Computed values

tetragonal Cu15Nb2V3Se20 [P-42m, No. 111] was studied in r²SCAN shifted to the HSE06 gap, where its long-wavelength refractive index equals 2.79, its ion-clamped dielectric constant equals 7.79, its optical constant n at 589 nm equals 3.37, its long-wavelength birefringence equals 0.003, its birefringence value (Δn) at λ = 589 nm equals 0.025 and its direct absorption edge (α = 1 μm⁻¹) equals 2.24 eV.
Within r²SCAN+U+rVV10 shifted to the HSE06 gap, rhombohedral NaTlV2Cl8 [R-3, No. 148] is found to have a long-wavelength refractive index of 1.81, an ion-clamped dielectric constant of 3.27, an optical constant n at 589 nm of 1.85, a long-wavelength birefringence of 0.005, a birefringence value (Δn) at λ = 589 nm of 0.006 and a Vd of 23.
cubic NaAu3HfTe4 [P-43m, No. 215] was studied in r²SCAN+rVV10 shifted to the HSE06 gap, where its long-wavelength refractive index equals 2.92, its ion-clamped dielectric constant equals 8.52, its optical constant n at 589 nm equals 3.45, its direct absorption edge (α = 1 μm⁻¹) equals 1.68 eV, its calculated absorption onset energy minus bandgap equals 0.26 eV and its direct absorption edge (α = 10 μm⁻¹) equals 2.32 eV.
RbKNa2Br4 [P2/m] was studied in r²SCAN+rVV10 shifted to the HSE06 gap, where its long-wavelength refractive index equals 1.65, its ion-clamped dielectric constant equals 2.73, its optical constant n at 589 nm equals 1.68, its long-wavelength birefringence equals 0.005, its birefringence value (Δn) at λ = 589 nm equals 0.006 and its Vd equals 37.
NaCoCl4 [P-1] was studied in r²SCAN+U shifted to the HSE06 gap, where its long-wavelength refractive index equals 1.96, its ion-clamped dielectric constant equals 3.83, its optical constant n at 589 nm equals 2.21, its long-wavelength birefringence equals 0.172, its birefringence value (Δn) at λ = 589 nm equals 0.338 and its direct absorption edge (α = 1 μm⁻¹) equals 2.39 eV.
Within r²SCAN+rVV10 shifted to the HSE06 gap, monoclinic BaTeSe3 [P2_1/m, No. 11] is found to have a long-wavelength refractive index of 2.78, an ion-clamped dielectric constant of 7.72, an optical constant n at 589 nm of 3.46, a long-wavelength birefringence of 0.568, a birefringence value (Δn) at λ = 589 nm of 1.256 and a direct absorption edge (α = 1 μm⁻¹) of 1.94 eV.
Co(C4H6N8)(N3)2 [P-1] was studied in r²SCAN+rVV10 shifted to the HSE06 gap, where its long-wavelength refractive index equals 1.81, its ion-clamped dielectric constant equals 3.27, its optical constant n at 589 nm equals 1.85, its long-wavelength birefringence equals 0.605, its birefringence value (Δn) at λ = 589 nm equals 0.659 and its Vd equals 28.
orthorhombic HfGeS4 [Cmc2_1, No. 36] was studied in r²SCAN+rVV10 shifted to the HSE06 gap, where its long-wavelength refractive index equals 2.71, its ion-clamped dielectric constant equals 7.37, its optical constant n at 589 nm equals 3.02, its long-wavelength birefringence equals 0.249, its birefringence value (Δn) at λ = 589 nm equals 0.347 and its direct absorption edge (α = 1 μm⁻¹) equals 1.92 eV.
Within r²SCAN shifted to the HSE06 gap+SOC, cubic Cs3IrH6 [Fm-3m, No. 225] is found to have a long-wavelength refractive index of 1.88, an ion-clamped dielectric constant of 3.54, an optical constant n at 589 nm of 1.93, a Vd of 25, a direct absorption edge (α = 1 μm⁻¹) of 4.21 eV and a calculated absorption onset energy minus bandgap of 0.40 eV.
orthorhombic Ag2CuF4 [Cmmm, No. 65] was studied in r²SCAN shifted to the HSE06 gap, where its long-wavelength refractive index equals 1.62, its ion-clamped dielectric constant equals 2.63, its optical constant n at 589 nm equals 1.65, its long-wavelength birefringence equals 0.039, its birefringence value (Δn) at λ = 589 nm equals 0.041 and its Vd equals 27.
monoclinic Er3Si3O10F [P2_1/c, No. 14] was studied in r²SCAN shifted to the HSE06 gap, where its long-wavelength refractive index equals 1.72, its ion-clamped dielectric constant equals 2.94, its optical constant n at 589 nm equals 1.73, its long-wavelength birefringence equals 0.030, its birefringence value (Δn) at λ = 589 nm equals 0.031 and its Vd equals 71.
Within r²SCAN+U shifted to the HSE06 gap, monoclinic CrSbO4 (chromium antimonate) [P2_1/c, No. 14] is found to have a long-wavelength refractive index of 2.05, an ion-clamped dielectric constant of 4.21, an optical constant n at 589 nm of 2.10, a long-wavelength birefringence of 0.143, a birefringence value (Δn) at λ = 589 nm of 0.151 and a Vd of 31.
rhombohedral LaHBrCl [R3m, No. 160] was studied in r²SCAN+rVV10 shifted to the HSE06 gap, where its long-wavelength refractive index equals 1.98, its ion-clamped dielectric constant equals 3.91, its optical constant n at 589 nm equals 2.03, its long-wavelength birefringence equals 0.101, its birefringence value (Δn) at λ = 589 nm equals 0.114 and its Vd equals 28.
Within r²SCAN shifted to the HSE06 gap, rhombohedral In(OH)3 (indium hydroxide) [R-3, No. 148] is found to have a long-wavelength refractive index of 1.69, an ion-clamped dielectric constant of 2.84, an optical constant n at 589 nm of 1.71, a long-wavelength birefringence of 0.001, a birefringence value (Δn) at λ = 589 nm of 0.001 and a Vd of 50. Experiment gives In(OH)3 (dzhalindite, Im-3) a refractive index of 1.716 (at 589 nm).
Within r²SCAN shifted to the HSE06 gap, catamarcaite Cu6GeWS8 is found to have a long-wavelength refractive index of 2.68, an ion-clamped dielectric constant of 7.21, an optical constant n at 589 nm of 3.10, a long-wavelength birefringence of 0.015, a birefringence value (Δn) at λ = 589 nm of 0.018 and a direct absorption edge (α = 1 μm⁻¹) of 2.10 eV.
Ba2Ca2BiSbSe [I4mm] was studied in r²SCAN+rVV10 shifted to the HSE06 gap, where its long-wavelength refractive index equals 3.02, its ion-clamped dielectric constant equals 9.14, its optical constant n at 589 nm equals 3.84, its long-wavelength birefringence equals 0.167, its birefringence value (Δn) at λ = 589 nm equals 0.066 and its direct absorption edge (α = 1 μm⁻¹) equals 1.04 eV.
Within r²SCAN shifted to the HSE06 gap, rhombohedral Mg2ScPaS6 [R3, No. 146] is found to have a long-wavelength refractive index of 2.48, an ion-clamped dielectric constant of 6.14, an optical constant n at 589 nm of 2.66, a long-wavelength birefringence of 0.023, a birefringence value (Δn) at λ = 589 nm of 0.032 and a Vd of 10.
Within r²SCAN+rVV10 shifted to the HSE06 gap, triclinic C6H16CaN14O10 [P-1, No. 2] is found to have a long-wavelength refractive index of 1.83, an ion-clamped dielectric constant of 3.35, an optical constant n at 589 nm of 2.27, a long-wavelength birefringence of 0.781, a birefringence value (Δn) at λ = 589 nm of 1.735 and a direct absorption edge (α = 1 μm⁻¹) of 2.32 eV.
monoclinic TmMoO4Cl [C2/m, No. 12] was studied in r²SCAN shifted to the HSE06 gap, where its long-wavelength refractive index equals 1.97, its ion-clamped dielectric constant equals 3.87, its optical constant n at 589 nm equals 2.02, its long-wavelength birefringence equals 0.120, its birefringence value (Δn) at λ = 589 nm equals 0.132 and its Vd equals 28.
monoclinic MnV3O9 [C2/c, No. 15] was studied in r²SCAN+U shifted to the HSE06 gap, where its long-wavelength refractive index equals 2.09, its ion-clamped dielectric constant equals 4.36, its optical constant n at 589 nm equals 2.20, its long-wavelength birefringence equals 0.049, its birefringence value (Δn) at λ = 589 nm equals 0.040 and its direct absorption edge (α = 1 μm⁻¹) equals 2.70 eV.
tetragonal NaAcF4 [P4/mmm, No. 123] was studied in r²SCAN shifted to the HSE06 gap, where its long-wavelength refractive index equals 1.47, its ion-clamped dielectric constant equals 2.17, its optical constant n at 589 nm equals 1.48, its long-wavelength birefringence equals 0.014, its birefringence value (Δn) at λ = 589 nm equals 0.014 and its Vd equals 98.
Within r²SCAN+rVV10 shifted to the HSE06 gap, tetragonal LaUO2I2 [P4mm, No. 99] is found to have a long-wavelength refractive index of 2.24, an ion-clamped dielectric constant of 5.02, an optical constant n at 589 nm of 2.58, a long-wavelength birefringence of 0.157, a birefringence value (Δn) at λ = 589 nm of 0.343 and a direct absorption edge (α = 1 μm⁻¹) of 2.13 eV.
tetragonal Cd2SbCl [I-42d, No. 122] was studied in r²SCAN+rVV10 shifted to the HSE06 gap, where its long-wavelength refractive index equals 2.68, its ion-clamped dielectric constant equals 7.21, its optical constant n at 589 nm equals 3.03, its long-wavelength birefringence equals 0.269, its birefringence value (Δn) at λ = 589 nm equals 0.390 and its direct absorption edge (α = 1 μm⁻¹) equals 1.30 eV.
monoclinic NaTlBeCl4 [P2_1/m, No. 11] was studied in r²SCAN+rVV10 shifted to the HSE06 gap, where its long-wavelength refractive index equals 1.80, its ion-clamped dielectric constant equals 3.24, its optical constant n at 589 nm equals 1.83, its long-wavelength birefringence equals 0.046, its birefringence value (Δn) at λ = 589 nm equals 0.051 and its Vd equals 35.